First-principles data

GGA-PBEsol predicts that DyInSe2 in R-3m, No. 166 has a mass per unit volume of 6.728 g/cm3, an avg. NN distance r_NN of 2.932 Å, a length of lattice vector a of 4.079 Å, a c of 22.36 Å and an avg. NN distance at the In site (6 neighbors) of 3.165 Å.
r²SCAN predicts that La3Cu2O7 in I4/mmm has a mass per unit volume of 7.223 g/cm3, an avg. NN distance r_NN of 2.115 Å, a length of lattice vector a of 3.844 Å, a c of 20.41 Å and an avg. NN distance at the Cu site (6 neighbors) of 1.981 Å.